With r²SCAN + a Boltzmann size-effect model, we obtain for VIr3 (Pm-3m) ((111) top surface, current along [10-1], single crystal with fully diffuse surfaces) (remark: not checked against measurements; its bulk resistivity comes from a calculation that missed its lab check) a resistivity of a 5 nm wide square wire at 295 K of 33.5 micro-ohm cm, a resistivity of a 10 nm wide square wire at 295 K of 22.0 micro-ohm cm and a resistivity of a 20 nm wide square wire at 295 K of 16.2 micro-ohm cm.
With r²SCAN + Boltzmann transport with a constant mean free path, we obtain for CeMg2Si2-type BaPd2As2 (r2SCAN-optimized geometry) (remark: this method missed its lab check) an initial slope dρ_H/dB of the ordinary Hall resistivity for B ∥ a at 295 K (negative if electron-like) of 2.21 ×10⁻¹⁰ m³/C, an ordinary part of the weak-field Hall coefficient at 295 K for H//c (R_H < 0 if electron-like) of -0.191 ×10⁻¹⁰ m³/C and a directional mean of the ordinary Hall coefficient for ω_cτ ≪ 1 at 295 K (R_H < 0 for electrons) of 1.41 ×10⁻¹⁰ m³/C.